At the r²SCAN ΔSCF on r²SCAN+rVV10 geometries level, a C atom (in C9H21O3Ti; bonded to H, O and 2 C; one of 3 alike) of the adsorbed product of the step O-H* + Ti(OiPr)4 → O-Ti(OiPr)3* + iPrOH on hydroxylated monoclinic (-111) HfO2 with surface densities of 2.3 × 10¹⁴ cm⁻² terminal OH, 2.3 × 10¹⁴ cm⁻² bridging OH and 2.3 × 10¹⁴ cm⁻² H2O (coverage 0.76 per nm²) (remark: its lab check passed, but had no case like this; the product may have lower forms) shows an EB(C 1s) (adsorbate-free surface E_vac = 0, calibrated to one experimental line) of 291.05 eV.